First-principles data

According to DFT-r2SCAN, the 119Sn Mössbauer spectrum of NaLiBaSn (space group F-43m) has a Sn isomer shift relative to CaSnO3 or SnO2 of 1.81 mm/s and a Mössbauer quadrupole splitting of tin of 0.00 mm/s. According to DFT-r2SCAN, the 119Sn Mössbauer spectrum of Zn2SnO4 (space group P4122) has a Sn isomer shift relative to CaSnO3 or SnO2 of 0.23 mm/s, a Mössbauer quadrupole splitting of tin of -0.28 mm/s, an EFG V_zz (Sn) of 3.02 ×10²¹ V/m² and an electric field gradient asymmetry η at the tin nucleus of 0.85. According to DFT-r2SCAN, the 119Sn Mössbauer spectrum of Sc2SnAs (space group Cmcm) has a Sn isomer shift relative to CaSnO3 or SnO2 of 1.93 mm/s, a Mössbauer quadrupole splitting of tin of 1.40 mm/s, an EFG V_zz (Sn) of 14.7 ×10²¹ V/m² and an electric field gradient asymmetry η at the tin nucleus of 0.97. At the r²SCAN+rVV10 level, the 119Sn Mössbauer spectrum of YSnBi2 (space group P4/mmm) shows a Sn isomer shift relative to CaSnO3 or SnO2 of 2.86 mm/s, a Mössbauer quadrupole splitting of tin of 3.04 mm/s, an EFG V_zz (Sn) of -36.6 ×10²¹ V/m² and an electric field gradient asymmetry η at the tin nucleus of 0.00. At the DFT-r2SCAN level, the 119Sn Mössbauer spectrum of SnP4O11 (space group Cmce) shows a Sn isomer shift relative to CaSnO3 or SnO2 of 4.18 mm/s, a Mössbauer quadrupole splitting of tin of 0.91 mm/s, an EFG V_zz (Sn) of -10.9 ×10²¹ V/m² and an electric field gradient asymmetry η at the tin nucleus of 0.07. At the r²SCAN+rVV10 level, the 119Sn Mössbauer spectrum of Rb2ZnSnSe4 (space group I-42m) shows a Sn isomer shift relative to CaSnO3 or SnO2 of 1.55 mm/s, a Mössbauer quadrupole splitting of tin of 0.34 mm/s, an EFG V_zz (Sn) of -4.13 ×10²¹ V/m² and an electric field gradient asymmetry η at the tin nucleus of 0.00. At the DFT-r2SCAN level, the 119Sn Mössbauer spectrum of Mn2Sn (space group P63/mmc) shows a Sn isomer shift relative to CaSnO3 or SnO2 of 1.73 mm/s, a Mössbauer quadrupole splitting of tin of 0.26 mm/s, an EFG V_zz (Sn) of -3.06 ×10²¹ V/m² and an electric field gradient asymmetry η at the tin nucleus of 0.30. According to r²SCAN+rVV10, the 119Sn Mössbauer spectrum of Y2In3SnTe6 (space group C2/m) has a Sn isomer shift relative to CaSnO3 or SnO2 of 3.46 mm/s, a Mössbauer quadrupole splitting of tin of -0.23 mm/s, an EFG V_zz (Sn) of 2.69 ×10²¹ V/m² and an electric field gradient asymmetry η at the tin nucleus of 0.56. At the DFT-r2SCAN level, the 119Sn Mössbauer spectrum of Ba4SnP (space group P4/mmm) shows a Sn isomer shift relative to CaSnO3 or SnO2 of 1.88 mm/s, a Mössbauer quadrupole splitting of tin of 0.03 mm/s, an EFG V_zz (Sn) of -0.33 ×10²¹ V/m² and an electric field gradient asymmetry η at the tin nucleus of 0.00. According to DFT-r2SCAN, the 119Sn Mössbauer spectrum of Ti5TaSn2 (space group I4/mmm) has a Sn isomer shift relative to CaSnO3 or SnO2 of 1.67 mm/s, a Mössbauer quadrupole splitting of tin of 0.69 mm/s, an EFG V_zz (Sn) of -8.27 ×10²¹ V/m² and an electric field gradient asymmetry η at the tin nucleus of 0.00. According to DFT-r2SCAN, the 119Sn Mössbauer spectrum of Au4Ga3Sn (space group Pmm2) has a Sn isomer shift relative to CaSnO3 or SnO2 of 2.31 mm/s, a Mössbauer quadrupole splitting of tin of 0.51 mm/s, an EFG V_zz (Sn) of -6.07 ×10²¹ V/m² and an electric field gradient asymmetry η at the tin nucleus of 0.33. At the r²SCAN+rVV10 level, the 119Sn Mössbauer spectrum of Cs2SnSb (space group Pmc21) shows a Sn isomer shift relative to CaSnO3 or SnO2 of 2.46 mm/s, a Mössbauer quadrupole splitting of tin of 1.10 mm/s, an EFG V_zz (Sn) of -12.0 ×10²¹ V/m² and an electric field gradient asymmetry η at the tin nucleus of 0.83.